[r2SCAN meta-GGA] monoclinic Ca2Pt2Al(110) [C2/c], top layer Ca, then Pt: work function φ = 2.5 eV
[r2SCAN with HSE06 band edges] LiH [Fm-3m], Cu on Li's site, in the growth that favours it most: formation energy with the Fermi level at midgap = 1.35 eV
[r2SCAN meta-GGA] monoclinic Zr2V2C3 [C2/m]: heat of formation = -0.8 eV per atom
[r2SCAN meta-GGA] cubic Sc3GaN [Pm-3m], dilute Al solute (remark: it replaces Ga): dissolution enthalpy under solute-saturated conditions = 0.01 eV, relaxation volume ΔV_rel = 2.0 Å³ per solute atom
[r2SCAN+rVV10] tetragonal Sr4Bi2O(101) [I4/mmm], top layer SrO, then Sr, from the bulk band edges: ionization potential = 2.3 eV
[HSE06 hybrid DFT] rhombohedral SrLaSbTe [R3m], vacancy on the tellurium sublattice (remark: further charges may be stable): (+2/+1) double donor level above the valence band = 0.60 eV, (+2/+1) double donor level below the conduction band = 0.31 eV
[r2SCAN with HSE06 band edges] orthorhombic Mg2InSbN4 [Pmn21], substitutional carbon impurity at the nitrogen site, crystallographic site 2a located at 0, 0.35, 0.1: ZPL energy for hole capture by the -1 charge state = 1.83 eV, relaxation energy for hole capture in charge state -1 = 0.48 eV, mean energy of the phonons coupled to hole capture by a centre of charge -1 = 51 meV, lower bound on the electron–phonon coupling strength (Huang–Rhys S) for hole capture at defect charge -1 = 9.3, classical nonradiative hole-trapping barrier (defect charge -1 before capture) = 0.96 eV, E_em (radiative h⁺ capture, initial charge -1) = 1.35 eV
[r2SCAN meta-GGA] orthorhombic IrCuAl2(110) [Cmme], top layer IrCuAl2, then IrCuAl2: work function φ = 4.8 eV